Calculated properties

When Cd₃ZnBa₂O₆ (space group C2) is calculated with r²SCAN, the mean distance from Zn to its 5 nearest neighbours is 2.111 Å and the mean distance from Cd to its 5 nearest neighbours is 2.263 Å.